Calculated properties

The reaction O-H* + Ru(tmm)(CO)3 → O-Ru(CO)3(tmm·H)* (Ru(tmm)(CO)3 = tricarbonyl(trimethylenemethane)ruthenium) at a full inhibitor layer of benzoic acid (bound by PhCOOH + OH* → C7H5O2* + H2O; 3.4 per nm²), less one molecule per cell, on a-SiO2 with a surface OH coverage of 4.1 per nm² (surface cell area 1.45 nm², p = 10 Pa) was studied in transition-state theory on r2SCAN+rVV10 (remark: not checked against measurements; one patch of a glass that a learned potential made; the product can fall back, so it assumes a further step that takes 1 s; the slab has a lower form; with estimated vibrations), where its log₁₀ of the net reaction rate per surface site (s⁻¹) at 150 °C, side reactions ignored equals -21.4, its log₁₀ of the net reaction rate per surface site (s⁻¹) at 250 °C, side reactions ignored equals -20.1 and its log₁₀ of the net reaction rate per surface site (s⁻¹) at 350 °C, side reactions ignored equals -19.2.